DFT results

- IrSrBa$_{14}$ in Imm2: DFT (r2SCAN) theoretical E$_{g}$^SOC 0.00 eV
- NpPdI$_{6}$ in C2/m: r2SCAN+rVV10 electron effective mass along the c axis 0.77 m_0, b-axis electron effective mass 2.4 m_0, electron effective mass perpendicular to the bc plane 29 m_0
- alpha-InI$_{3}$O$_{9}$: DFT (r2SCAN) ratio of bulk modulus to shear modulus 1.98, longitudinal sound velocity 3.07 km/s, transverse sound velocity 1.69 km/s, average acoustic velocity 1.88 km/s, Debye characteristic temperature 221 K, minimum lattice thermal conductivity 0.56 W m⁻¹ K⁻¹
- BiAcOS$_{2}$ in P4/nmm: DFT (r2SCAN) effective mass of holes in the a–b plane 0.70 m_0, hole eff. mass (c direction) 23 m_0
- Zn$_{2}$MgLa$_{8}$ in C2/m: DFT (r2SCAN) plasma energy 2.36 eV, RMS Fermi velocity 2.71 ×10⁵ m/s, product of electrical resistivity ρ and carrier mean free path λ 25.5 ×10⁻¹⁶ Ω m², smallest principal plasma frequency 2.07 eV, max. plasma freq. 2.56 eV, ρ × λ (best axis) 21.9 ×10⁻¹⁶ Ω m²
- UInBa$_{2}$S$_{6}$ in P2$_{1}$/c: r2SCAN+rVV10 absolute local spin moment on U including SOC 1.07 μ_B
- Au$_{3}$Pd$_{12}$Ti in P4/mmm: DFT (r2SCAN) number of 3d electrons per titanium atom in filled states 2.6, occupied Ti 3d band center relative to the Fermi level -2.59 eV, number of 4d electrons per palladium atom in filled states 9.3, occupied Pd 4d band center relative to the Fermi level -2.49 eV, number of 5d electrons per gold atom in filled states 9.7, occupied Au 5d band center relative to the Fermi level -4.01 eV
- Sn$_{4}$Cu$_{3}$IrLa$_{2}$ in P$\bar{4}$m2: DFT (r2SCAN) number of 3d electrons per copper atom in filled states 9.7, occupied Cu 3d band center relative to the Fermi level -3.39 eV, number of 5s electrons per tin atom in filled states 1.4, occupied Sn 5s band center relative to the Fermi level -7.75 eV, number of 5p electrons per tin atom in filled states 2.9, occupied Sn 5p band center relative to the Fermi level -3.08 eV
- AlAuCu$_{4}$ in C2/m: DFT (r2SCAN) density of states at the Fermi level 0.30 per eV per atom
- Sc$_{2}$HgS$_{4}$ in Fd$\bar{3}$m: DFT (r2SCAN) elastic tensor component C$_{11}$ 96.5 GPa, elastic tensor component C$_{12}$ 65.4 GPa, elastic tensor component C$_{44}$ 35.9 GPa
- Li2Sn(OH)6 in P21/c: DFT (r2SCAN) ⟨q$_{Bader}$⟩(Li) 0.90 e, ⟨q$_{Bader}$⟩(Sn) 2.61 e, ⟨q$_{Bader}$⟩(O) -1.34 e, ⟨q$_{Bader}$⟩(H) 0.61 e
- Cr$_{4}$FeCdS$_{8}$ in F$\bar{4}$3m: DFT (r2SCAN) CBM effective mass 1.40 m_0